Computed values

glassy Ga$_2$O$_3$, O atom (of a hydroxyl; neighbours Ga at 1.94 Å (which has 5 O), Ga at 1.97 Å (5 O); H at 0.968 Å; 0.97 Å from the defect) at interstitial H (charge +1; as a hydroxyl; nearest metals Ga at 2.4 Å, Ga at 2.5 Å, Ga at 3.0 Å, Ga at 3.3 Å and Ga at 3.4 Å) by HSE06 ΔSCF on r2SCAN geometries (remark: a learned potential made the glass; without the cell's charged background, about 0.2 eV higher per unit of positive charge) -> oxygen 1s core-level binding energy minus its mean value in the film without defects 1.76 eV
hydroxylated monoclinic ZrO2(-111), with 4.5 bridging OH per nm², F atom (in C5HF6O2; bonded to C; one of 6 alike) of reacted hexafluoroacetylacetone (enol) (split into C5HF6O2 (on Zr) and H (on O)), coverage 0.75 per nm² by r2SCAN ΔSCF on r2SCAN+rVV10 geometries (remark: its lab check passed, but had no case like this; other products may be lower) -> F 1s binding energy (referenced to the vacuum level of the adsorbate-free surface, calibrated to one measured line) 693.29 eV
Te on Se's site in free-standing monolayer PdSe2 (pentagonal) by dielectric-dependent range-separated hybrid r2SCAN -> ground-state charge for electron chemical potential at midgap 0.00 e, only thermodynamically stable charge state 0.00 e
OH-terminated amorphous SiO$_2$ (4.1 OH nm⁻²), reaction Mo(CO)6 → Mo(CO)5* + CO at a full inhibitor layer of benzotriazole (bound by benzotriazole + OH* → C6H4N3* + H2O; 2.1 per nm²), less one molecule per cell,, A = 1.45 nm² per cell by optB88-vdW//r2SCAN+rVV10 (remark: not checked against measurements; one patch of a glass that a learned potential made; the reference layer relaxed to a lower form; the slab has a lower form) -> E$_{TS}$ − E(separated reactants) 0.52 eV, surface reaction barrier starting from the adsorbed state 1.29 eV, E$_{TS}$(inhibited) − E$_{TS}$(uninhibited), each at its best site 0.38 eV, energy of the adsorbed products relative to the separated reactants -0.11 eV, energy of the separated products relative to the separated reactants 0.26 eV